Computed values

monoclinic NbZrHf2N4 (P2/m, monoclinic) by SevenNet-0 (machine-learned potential) (remark: without LO-TO splitting) -> top optical phonon 524 cm⁻¹